Computed values

compound & symmetry & system & lab value & method & theoretical VBM–CBM gap [eV] \\
\hline
trigonal barium metatantalate & P-31m & -0.8% equibiaxial strain in (0001) & unstrained BaTa2O6 (orthorhombic): band gap 4.1 eV & DFT-LDA & 4.23 \\
trigonal HfTiGe2C4 & P3m1 & in the unit cell of HfTiSi2C4 & - & HSE06 hybrid DFT & 1.95 \\
rhombohedral Ag4CdN2 & R-3m & - & - & r2SCAN meta-GGA & 0.00 \\
rhombohedral tin(II) selenide & R-3m & in the unit cell of GeSe & unstrained SnSe (orthorhombic distorted rocksalt): band gap 0.9 eV & HSE06 hybrid DFT & 0.00 \\
monoclinic CdHg4SSeTe3 & Cm & - & - & HISS & 0.33 \\
TiGe3O8 & P2/m & - & - & HSE06 hybrid DFT & 3.11 \\
calcite-type gallium orthoborate & - & - & - & DFT (PBEsol) & 4.16 \\
Mg2Sc2Co & I4/mmm & - & - & DFT (PBEsol) & 0.00 \\